Calculated properties

| compound | space group | functional | remark | result |
|---|---|---|---|---|
| BiAsTe₂S | P2/m | r2SCAN+D3(BJ) | - | harmonic average of the effective mass of holes over crystal directions 0.293 m_e |
| SnPb₂Ba₃S₆ | C2 | WC | - | harmonic average of the effective mass of holes over crystal directions 0.808 m_e; formation energy referenced to the C2/m phases of Ba₅SnS₆ and Pb₅SnS₆ 2.047 meV/atom |
| InSc₂BN₄ | Pm | DFT (PBEsol) | - | harmonic average of the effective mass of holes over crystal directions 0.753 m_e |
| PbCs₂Cl₃I | I4mm | DFT (PBEsol) | - | harmonic average of the effective mass of holes over crystal directions 0.382 m_e; max. Γ phonon freq. (computed cell) 172.9 cm⁻¹ |
| RbYSnBr6 | P312 | DFT (r2SCAN) | doubtful | harmonic average of the effective mass of holes over crystal directions 4.476 m_e |
| ZnCdMgTe₂Se | C2 | DFT (r2SCAN) | - | harmonic average of the effective mass of holes over crystal directions 0.340 m_e; max. Γ phonon freq. (computed cell) 291.6 cm⁻¹; formation energy referenced to the Imm2 phases of MgCdZnSe₃ and MgCdZnTe₃ 18.52 meV/atom |
| ZnBeMgSe₃ | P3m1 | DFT (r2SCAN) | - | harmonic average of the effective mass of holes over crystal directions 0.386 m_e |
| AlGa₂B₂As₅ | R3m | DFT (r2SCAN) | - | harmonic average of the effective mass of holes over crystal directions 0.188 m_e |
| BiK₃F₆ | R3 | DFT (LDA) | doubtful | harmonic average of the effective mass of holes over crystal directions 5.477 m_e |
| BiNaS₂ | R3m | DFT (PBEsol) | - | harmonic average of the effective mass of holes over crystal directions 0.880 m_e; Voigt–Reuss–Hill shear modulus 18.34 GPa; modulus of elasticity (Hill average) 48.19 GPa; C11 84.30 GPa; C12 28.75 GPa |
| IrPO4 | I41md | WC | - | harmonic average of the effective mass of holes over crystal directions 1.872 m_e |
| Bi₂Ga₂Fr₂O | C2/m | r2SCAN+D3(BJ) | doubtful: the gap is so narrow that the bands may be inverted | harmonic average of the effective mass of holes over crystal directions 0.968 m_e |
| Ba2ScAuO6 | Fm-3m | HLE16 | doubtful | harmonic average of the effective mass of holes over crystal directions 1.690 m_e |
| ordered Hg₀.₅Mg₀.₅S | P3m1 | DFT (PBEsol) | - | harmonic average of the effective mass of holes over crystal directions 0.300 m_e; Voigt–Reuss–Hill shear modulus 16.14 GPa; modulus of elasticity (Hill average) 44.36 GPa; C11 82.85 GPa; C12 51.69 GPa |
| HgZr₂I₂Br₂ | C2/m | DFT (PBEsol) | - | harmonic average of the effective mass of holes over crystal directions 0.958 m_e; Voigt–Reuss–Hill shear modulus 8.86 GPa; modulus of elasticity (Hill average) 22.20 GPa; ν_VRH 0.252; polycrystalline P-wave velocity 2.107 km/s |
| ordered BeCdS₁.₅Te₀.₅ | R3m | revTPSS | - | harmonic average of the effective mass of holes over crystal directions 0.375 m_e |
| Zn₄Cd₂S₂TeSe₃ | C2 | DFT (LDA) | - | harmonic average of the effective mass of holes over crystal directions 0.188 m_e |
| Zn3HgSSeTe2 | Cm | hybrid DFT (HSE06) | - | harmonic average of the effective mass of holes over crystal directions 0.223 m_e; formation energy referenced to the I4̄2m phases of Hg₄SSeTe₂ and Zn₄SSeTe₂ 3.613 meV/atom |
| LiYAuAl | F-43m | WC | doubtful: the gap is so narrow that the bands may be inverted | harmonic average of the effective mass of holes over crystal directions 0.338 m_e |
| Pb₃CdS₃Se | Pmmm | mBEEF | doubtful: the gap is so narrow that the bands may be inverted | harmonic average of the effective mass of holes over crystal directions 0.120 m_e |
| PbHg₃S₄ | P4̄3m | hybrid DFT (HSE06) | - | harmonic average of the effective mass of holes over crystal directions 1.312 m_e |
| ZnAgKSeS | P1̄ | optB88-vdW | - | harmonic average of the effective mass of holes over crystal directions 0.653 m_e |
| Na₄H₂O₂BrCl | Pm | PBEsol+D3 | doubtful | harmonic average of the effective mass of holes over crystal directions 1.191 m_e |
| Ta₃NaK₂O₉ | P3̄m1 | r2SCAN+D3(BJ)-ATM | doubtful | harmonic average of the effective mass of holes over crystal directions 1.511 m_e |